DFT results

BiSbSe₂Te (R3m, #160), 2D form, 3-layer stack | PET-OMat-S+D3(BJ) (machine-learned potential) | cleavage energy 0.4 J/m²
SnGeSSe (R3m, #160), (11-20) surface plane, d_slab = 4.0 Å | DFT-PBE | ionization potential 4.6 eV
In2Bi (P-6m2), (11-20) surface, 5.4 Å film | PET-MAD-S 1.6 (machine-learned potential) | surface energy 0.3 J/m²
AlSc₄N₅ (C2/m, #12) | SevenNet-0 (machine-learned potential) | volume 11 Å³ per atom
ZnMg₅O₆ (Cmmm, #65), (010) surface plane, d_slab = 6.3 Å | hybrid DFT (HSE06) | ionization potential 5.5 eV
Pt₃SrO₄ (Pm-3n, #223) | DFT (r2SCAN) (remark: doubtful: it includes the strain energy of another functional's geometry) | energy of formation -1.2 eV per atom
AlScB₁₀N₁₂ (Imm2, #44) | PBE+D3(BJ) | density 2.540 g/cm³ | mean distance to the nearest neighbour 1.493 Å | lattice constant a 7.944 Å | lattice constant b 12.54 Å | lattice constant c 4.571 Å | mean distance from Al to its 3 nearest neighbours 1.753 Å
AlGaIn₂O₆ (P-6m2, #187), neutral point defect In_Ga, 40-atom cell, μ_i = μ_i(pure element) | DFT-PBEsol | defect formation energy 1.5 eV